First-principles data

Formula & Space group & System & Functional & Result \\
\hline
C11H12FIN4O3 & P1 & at 0.5 GPa & rVV10 & calculated E$_{gap}$ 2.7 eV \\
In$_3$GaTeS$_3$ & Pm & under biaxial strain of -1% in the (001) plane & hybrid DFT (HSE06) & calculated E$_g$^dir 1.920 eV \\